When the reaction SiH3F* → SiH2F* + H* on Si-terminated NbSi2(10-12) is calculated with RPBE//rev-vdW-DF2 (remark: not checked against measurements), the reaction energy at infinite separation of the adsorbed species is -0.35 eV.

When the gas-phase reaction NbCl → Nb + Cl is calculated with ωB97M(2)//PBE0-D3(BJ) (remark: not checked against measurements; spin-orbit coupling is treated only roughly), the BDE_298 is 439.0 kJ mol⁻¹.

We ran r2SCAN+rVV10 on the reaction O-H* + Mo(cht)(CO)3 → O-Mo(CO)3(cht·H)* (Mo(cht)(CO)3 = tricarbonyl(cycloheptatriene)molybdenum) on a-Ta<sub>2</sub>O<sub>5</sub> (4.7 OH/nm²) (1.27 nm² cell) (remark: this method missed its lab check on barriers; one patch of a glass that a learned potential made; the saddle may be that of another motion; the slab has a lower form) and found that its surface reaction barrier starting from the adsorbed state is 1.19 eV and its TS energy relative to separated reactants is -0.22 eV.

When Cs<sub>2</sub>AgAuCl<sub>6</sub> (space group Fm-3m, no. 225) (r2SCAN structure) is calculated with HSE06 + Boltzmann transport with a constant mean free path (remark: the same calculation in r2SCAN missed its lab check; without dispersion, so weakly bound layers or chains may lie too far apart; the mean Hall coefficient's sign depends on the scattering that is assumed), the 295 K ordinary Hall coeff. (low field, − for electrons, + for holes) is -5.63 ×10⁻¹⁰ m³/C.

When a Cu<sub>i</sub> center in iridium oxide (space group P4<sub>2</sub>/mnm, no. 136) is calculated with RPBE on r2SCAN geometries (remark: not checked against measurements; a structure wasn't relaxed in its final electronic state), the solution energy of Cu relative to bulk Cu is 3.09 eV.

When antipolar orthorhombic (Pbca) ZrO2 (clamped to the polar phase's (001) plane at -3% biaxial strain, in its own lowest orientation) is calculated with r2SCAN+rVV10 (remark: not checked against measurements), the relative energy with respect to the ferroelectric Pca2_1 film is -90.4 meV per formula unit.

When an O atom (bonded to 2 In, 1 Ga and 1 Zn; 2.74 Å from the defect) at interstitial H (charge -1; as H on metal; nearest metals In at 1.8 Å, Zn at 1.9 Å, Zn at 1.9 Å, Zn at 2.3 Å and Ga at 3.2 Å) in amorphous 2:1:1 indium-gallium-zinc oxide is calculated with LAK on r2SCAN geometries (remark: such values missed their lab check; a learned potential made the glass; usually not the lowest form at this charge), the ¹⁷O quadrupole coupling constant (C_Q) is -2.16 MHz.

We ran rev-vdW-DF2 on CH<sub>3</sub>C adsorbed on Rh(211) (1.07 nm² cell) (remark: the surface itself rearranges; a forced packing, past saturation) and found that its φ (coverage 13.1 nm⁻²) is 2.76 eV and its mean Bader charge per adsorbate at 13.1 per nm² is -0.28 e.

We ran r2SCAN+rVV10 on perovskite-type CaTiO<sub>3</sub> ((001) film at -3% biaxial strain, space group Pm, pseudocubic axes a ≤ b) (remark: not checked against measurements) and found that its average polar displacement of Ti along a is 0.002 Å, its mean polar displacement Δ_Ti along b is 0.000 Å and its average polar displacement of Ti along c is 0.130 Å.

We ran transition-state theory on rev-vdW-DF2//r2SCAN+rVV10 on the reaction HfCl4 → HfCl3* + Cl* at a full inhibitor layer of ethanol (bound by EtOH → C2H5O* + ½ H2; 5.9 per nm²), less one molecule per cell, on bare Mo(110) (1.54 nm² cell, gas at 10 Pa) (remark: not checked against measurements; from a constrained structure, not a true saddle; its electronic state is in doubt; the inhibitors move aside, over an unknown barrier; the reference layer relaxed to a lower form; the top may be a constrained point on the way into the layer; with estimated vibrations) and found that its lg(k/s⁻¹) for the reaction starting from the adsorbed state, 250 °C is 6.0.

We ran r2SCAN on La<sub>2</sub>MgCu<sub>2</sub> (space group P4/mbm, no. 127) (r2SCAN structure) and found that its ρ₀λ product along a (constant mean free path approximation) is 16.4 ×10⁻¹⁶ Ω m², its resistivity–mean free path product for transport along c, constant-λ approximation is 15.4 ×10⁻¹⁶ Ω m² and its ρλ (constant λ, from direction-averaged σ) is 16.1 ×10⁻¹⁶ Ω m².

We ran r2SCAN with spin–orbit coupling on LiHg<sub>3</sub> (space group P6<sub>3</sub>/mmc, no. 194) (r2SCAN structure) and found that its ballistic-limit conductance per cross-sectional area, current crossing the (0001) plane is 0.610 ×10¹⁵ S/m², its ballistic-limit conductance per cross-sectional area, current crossing the (10-10) plane is 0.490 ×10¹⁵ S/m², its ballistic-limit conductance per cross-sectional area, current crossing the (11-20) plane is 0.505 ×10¹⁵ S/m² and its ballistic-limit conductance per cross-sectional area, current crossing the (10-11) plane is 0.587 ×10¹⁵ S/m².